DFT results

Compound, System, Functional, Remark, Result
"In-Ga-Zn oxide (amorphous, 2:1:2 metal atomic ratio)", "In atom (bonded to 5 O at 2.09 to 2.31 Å), defect-free, melt-quenched sample 4", DFT-r2SCAN, "such values missed their lab check, which had only other elements; a learned potential made the glass", ¹¹⁵In NQCC (C_Q) 168 MHz; asymmetry ηQ of the quadrupole coupling tensor 0.46
gaseous GaHFCl, name: chlorofluorohydridogallium, r2SCAN-D4//ωB97X-D3(BJ), not checked against measurements, adiabatic ionization energy (AIE) 11.43 eV; electron affinity E(optimized neutral) − E(optimized anion) 1.25 eV; VDE (anion) 2.42 eV
clean Ru(0001) surface, "reaction Et2S → C4H9S* + H* (by C-H scission; Et2S = diethyl sulfide), surface cell area 1.01 nm², p = 10 Pa", transition-state theory on optB88-vdW//r2SCAN+rVV10, r2SCAN+rVV10 missed its lab check on sticking probabilities, Arrhenius Ea of the reaction from the adsorbed state at 250 °C 0.51 eV; log10[k(250 °C)/s⁻¹] for the adsorbed precursor state reacting 8.0; log10 of the rate constant of the reverse reaction in s⁻¹ at 250 °C 5.3; lg of the reactive collision probability at the surface at 250 °C 0.0
gas-phase reaction Rh(thd)3 → Rh(thd)2 + thd, "thd: 2,2,6,6-tetramethyl-3,5-heptanedionato", ωB97M(2)//PBE0-D3(BJ), not checked against measurements, bond dissociation enthalpy (BDE) at 298 K 335.6 kJ mol⁻¹